Computed values

| Formula | Case | Theory | Remark | ¹⁷⁷Hf isotropic hyperfine parameter a_iso [MHz] | ¹⁷⁷Hf anisotropic hyperfine parameter b (A∥ = a + 2b) [MHz] |
|---|---|---|---|---|---|
| monoclinic HfO2 | silicon–strontium defect pair (Si(Hf)–Sr(Hf)), charge -1, spin 1/2, about C1 symmetry, nucleus: Hf with 7 O at 2.01 to 2.33 Å, 2.1 Å from the atom with the most spin | DFT-HSE06 | this charge is never the stable one; the isotropic part lacks core polarization | -11.0 | 0.63 |